First-principles data

## NaAgO2 (space group C2/m)
r²SCAN results
ρ: 5.23 g/cm3
energy relative to the most stable decomposition products: -73 meV/atom
E_coh: 3.20 eV atom⁻¹

## Mg₂Sc₃SbO₉ (space group P3c1)
r²SCAN results
ρ: 4.41 g/cm3
energy relative to the most stable decomposition products: 32 meV/atom
E_coh: 5.99 eV atom⁻¹

## SbTeBr (space group P3m1)
vdW-DF3-opt2 results
ρ: 5.57 g/cm3
energy relative to the most stable decomposition products: -37 meV/atom

## rubidium tantalum tungsten oxide RbTaWO₆ (space group Ima2)
r²SCAN results
ρ: 6.45 g/cm3
energy relative to the most stable decomposition products: -30 meV/atom
E_coh: 6.45 eV atom⁻¹

## gamma-CsPbI3 (space group Pnma)
r²SCAN results
ρ: 5.14 g/cm3
energy relative to the most stable decomposition products: -19 meV/atom
E_coh: 2.66 eV atom⁻¹

## lithium aluminum boride LiAlB₂ (space group R3m)
r²SCAN results
ρ: 2.08 g/cm3
energy relative to the most stable decomposition products: 63 meV/atom
E_coh: 4.54 eV atom⁻¹
N(EF): 0.09 per eV per atom

## calcium manganese oxide CaMn₄O₅ (space group R3̄m)
r2SCAN+U results
ρ: 4.92 g/cm3
energy relative to the most stable decomposition products: 17 meV/atom

## lead copper fluoride PbCuF₆ (space group P1̄)
PBE results
ρ: 5.09 g/cm3
energy relative to the most stable decomposition products: -12 meV/atom
E_coh: 3.42 eV atom⁻¹
N(EF): 0.11 per eV per atom

## NbMoTe₃I (space group P3m1)
r2SCAN+rVV10 results
ρ: 7.23 g/cm3
energy relative to the most stable decomposition products: 42 meV/atom
E_coh: 4.05 eV atom⁻¹

## lithium iron oxide Li₂FeO₂ (space group Immm)
r²SCAN results
ρ: 3.33 g/cm3
energy relative to the most stable decomposition products: 58 meV/atom
E_coh: 4.47 eV atom⁻¹

## nickel oxide Ni₇O₈ (space group P4/mmm)
r2SCAN+U results
ρ: 6.33 g/cm3
N(EF): 0.429 per eV per atom

## NdMnGeH (space group P4/nmm)
r²SCAN results
ρ: 6.78 g/cm3
energy relative to the most stable decomposition products: -74 meV/atom
N(EF): 0.03 per eV per atom

## UC₂Te (space group C2/m)
r²SCAN results
ρ: 7.45 g/cm3
energy relative to the most stable decomposition products: 74 meV/atom
E_coh: 6.23 eV atom⁻¹
N(EF): 0.30 per eV per atom

## CsLiMoO4 (space group F-43m)
r²SCAN results
ρ: 3.34 g/cm3
energy relative to the most stable decomposition products: 7 meV/atom
E_coh: 5.07 eV atom⁻¹

## AlCrCl6 (space group R3)
r2SCAN+U results
ρ: 2.57 g/cm3
energy relative to the most stable decomposition products: -3 meV/atom

## cadmium aluminum tin nitride CdAl₂SnN₄ (space group Pc)
r²SCAN results
ρ: 5.58 g/cm3
energy relative to the most stable decomposition products: 82 meV/atom
E_coh: 4.57 eV atom⁻¹